Calculated properties

Co1 Pt2 [I4/mmm], Ni_{Pt} center, 1 out of 18 by MACE-MPA-0 (machine-learned potential) → substitution energy 0.12 eV
Pt1 Se1 [P4_2/m] by PET-OMat-S (machine-learned potential) → E_form -0.29 eV atom⁻¹
Al1 Ca2 Zn7 [P-4m2] by HSE12s → density of states within about 0.4 eV of the Fermi energy 0.423 states/eV per atom
Cu3 Mg3 Y1 [P6_3/m], (0001) facet, slab thickness = 6.5 Å by DFT (r2SCAN) → work function Φ 3.70 eV
TlGeVCl6 [P312], neutral Cl vacancy, 27-atom cell by WC → net spin magnetization integrated over the cell 7 μ_B, largest atomic spin magnetic moment 2.266 μ_B
Mo1 P1 [P3m1], Sr_{Mo} center, 1 out of 18 by DFT (r2SCAN) (remark: doubtful) → substitution energy 3.43 eV
ordered Sc0.4Ga0.4Al0.2N [R3m] by DD-r²SCANH+SOC → computed largest spacing between adjacent energy levels near the Fermi level 2.708 eV, computed ε(lowest unoccupied) − ε(highest occupied) 2.708 eV
Ca3 O6 Ru1 [R-3], V_{O} (q = 0) center (site 1 of 2), 40 atoms per supercell by DFT (r2SCAN) → displacement d_max of the most displaced host atom 0.741 Å
Ag3 Cu5 [Cmmm] by PBEsol+D3(BJ) → density of states within about 0.4 eV of the Fermi energy 0.275 states/eV per atom
Sr2CN2ClBr [Cm], S substituting for Cl, 1 in 6 by hybrid DFT (HSE06) (remark: doubtful: two programs disagree under PBEsol) → largest atomic spin magnetic moment 0.789 μ_B
Ba1 Cu2 Ni1 [R-3m], (11-20) facet, slab thickness = 6.2 Å by HISS → computed electronic band gap 0.00 eV
Al1 Au1 Ta1 [P4/nmm], (100) facet, slab thickness = 8.5 Å by DFT-LDA → work function Φ 4.35 eV
Ag1 Bi1 F2 S1 [Cmcm], (100) facet, slab thickness = 7.6 Å by hybrid DFT (HSE06) → γ_surf 0.15 J/m^2
Ba1 Si2 [P6/mmm], Zn_{Si} center, 1 out of 24 by DFT-LDA → density of states within about 0.4 eV of the Fermi energy 0.492 states/eV per atom
Zn5S2Te3 [I-4m2], (100) surface, 8.2 Å film by hybrid DFT (HSE06) → computed electronic band gap 2.38 eV
TiNiAl2 [P3m1], (11-20) surface, 8.4 Å film by HISS → computed electronic band gap 0.00 eV
La3 Pd2 Sn4 [C2/m], (010) facet, slab thickness = 4.7 Å by DFT (r2SCAN) → work function Φ 3.09 eV
Cd2Zn2Se3Te [Pm], As substituting for Se (site 5 of 6), 1 in 12 by DFT (PBEsol) → computed ε(lowest unoccupied) − ε(highest occupied) 0.000 eV
O4 Sr1 W1 [C2/c], vanadium at the Sr position, 1 out of 4 by hybrid DFT (HSE06) → substitution energy 3.51 eV
ordered Sn0.75Ge0.25S0.25Se1.75 [Cm], nanosheet, 1L by PBEsol+D3(BJ) → computed electronic band gap 0.58 eV
In1 N3 Sc2 [Pmmm], V_{In} (q = 0) center, 24-atom cell, μi = μi(pure element) by DFT (PBEsol) → defect formation energy 4.78 eV
La1 Ni1 Rh1 Sb1 Sn1 [P4/nmm] by DFT (PBEsol) → E_form -0.78 eV atom⁻¹
Ru2B3 [P63/mmc], Zr substituting for Ru, 1 in 16 by DFT-LDA → density of states within about 0.4 eV of the Fermi energy 0.245 states/eV per atom
Al2 La6 O1 [Fm-3m], Al_{La} (q = 0) center, 36-atom cell, μi = μi(pure element) by hybrid DFT (HSE06) (remark: doubtful: it includes the strain energy of another functional's geometry) → defect formation energy 0.37 eV
Mo2V2S7Se [P1] by rev-vdW-DF2 → density of states within about 0.4 eV of the Fermi energy 0.570 states/eV per atom
Ir8 Mo1 [I4/mmm], (100) facet, slab thickness = 16.3 Å by hybrid DFT (HSE06) (remark: doubtful: it includes the strain energy of another functional's geometry) → γ_surf 3.41 J/m^2
Al1 Co1 Ir1 Pt1 [P4mm], (110) facet, slab thickness = 7.8 Å by SCAN+rVV10 → computed electronic band gap 0.00 eV
Bi1 Li1 Se4 Sn2 [P2/m], Bi_{Li} (q = 0) center, 32 atoms per supercell by rev-vdW-DF2 → computed ε(lowest unoccupied) − ε(highest occupied) 0.000 eV
Cu2 In1 O4 [I4_1/a], V_{In} (q = 0) center, 28 atoms per supercell by hybrid DFT (HSE06) → net spin magnetization integrated over the cell 1 μ_B, largest atomic spin magnetic moment 0.355 μ_B
MgYRh4Sb2 [R-3m], (11-20) surface, 11.1 Å film by DFT (r2SCAN) → average nearest-neighbour interatomic distance 2.646 Å, z_max − z_min of the slab's atomic positions 9.093 Å, shortest interatomic distance d_min 2.408 Å
Al1 Co1 Cu1 Ta1 [F-43m], Rh_{Co} center, 1 out of 8 by DFT (r2SCAN) → a 5.980 Å, avg. dopant–NN distance (8 neighbors) 2.643 Å, volumetric strain based on volume per atom 1.129 %
Au3 In1 Sc4 [R-3m], (11-20) facet, slab thickness = 12.0 Å by hybrid DFT (HSE06) → work function Φ 3.81 eV